Calculated properties

Formula & Space group & System & Functional & Remark & Result & measured \\
\hline
CsGeSbBr6 & P312 & - & r2SCAN & - & electron band mass 0.71 m0 & - \\
indium monoarsenide & - & - & HSE06 & - & calculated largest gap near E$_F$ 0.524 eV; calculated energy gap between occupied and unoccupied states 0.524 eV & band gap = 0.36 eV (sphalerite, at Γ) \\
In$_3$GaAs$_2$Sb$_2$ & Amm2 & - & PET-MAD-S 1.6+D3(BJ) (machine-learned potential) & - & Voigt–Reuss–Hill shear modulus 24.25 GPa; isotropic Young's modulus in the Voigt–Reuss–Hill (VRH) scheme 62.91 GPa; Poisson's ratio (Hill) 0.297; empirical Vickers hardness estimate 3.662 GPa; v$_L$ (polycrystal) 3.854 km/s; polycrystalline transverse sound velocity 2.070 km/s & - \\
SrTa$_4$O$_{11}$ & P6$_3$22 & Mo-for-Ta substitution (site 2 of 2), 1 in 8 & BLYP & doubtful & calculated largest gap near E$_F$ 1.734 eV & - \\
MgPb$_2$I$_6$ & C2/m & atomically thin sheet, 2 layers & vdW-DF-C09 & - & conduction band minimum below the vacuum level 3.62 eV & - \\
trigonal LaYZn2In2 & P-3m1, No. 164 & (11-20) surface plane, 9.3 Å film & HSE06 & - & work function φ 3.63 eV & - \\
NaO$_2$Br(010) & P2$_1$/c & 17.0 Å film & WC & - & ionization potential (IP) 4.22 eV & - \\
CoFe & Cmme & (010) surface, 7.9 Å film & PBEsol & - & work function φ 5.04 eV & - \\